First-principles data

When tetragonal Cd₂MgSSe₂ (I4̄m2) is calculated with r2SCAN meta-GGA, the ε(0) is 8.4.

When cubic CoTiF₆ (Fm3̄m) ((001) in-plane biaxial strain of -1.5%) is calculated with DFT (PBEsol) (remark: not the ground state), the electronic density of states near the Fermi level (within about 0.2 eV) is 0.774 states/eV per atom, the spin polarization around the Fermi energy is -100 %, the largest atomic spin magnetic moment is 2.558 μ_B, the total energy per atom referenced to zero strain is 4.884 meV per atom and the direction-averaged in-plane stress σ_ip (positive for tension) is -4.024 GPa.